At the r²SCAN level, RuNiSi (#62) shows a ρ of 8.785 g/cc, an average distance from each atom to its closest neighbor of 2.322 Å, a length of lattice vector a of 5.502 Å, a length of lattice vector b of 3.708 Å, a c lattice constant of 6.962 Å and an average bond length from Ru to its 13 closest atoms of 2.659 Å.
At the GGA-PBEsol level, CuAu5 (#10) shows a ρ of 18.01 g/cc and an average bond length from Cu to its 12 closest atoms of 2.811 Å.
According to r²SCAN, Ta2RuNi5 (Cmmm) has a ρ of 12.61 g/cc, an average distance from each atom to its closest neighbor of 2.573 Å, a length of lattice vector a of 7.310 Å, a length of lattice vector b of 7.500 Å, a c lattice constant of 3.634 Å and an average bond length from Ni to its 12 closest atoms of 2.599 Å.
According to r²SCAN+D3(BJ), U2SO3Cl4 (#160) has a ρ of 5.331 g/cc, an average distance from each atom to its closest neighbor of 2.260 Å, a length of lattice vector a of 4.959 Å, a c lattice constant of 30.62 Å, a mean O NN distance of 1.746 Å and a mean S NN distance of 2.261 Å.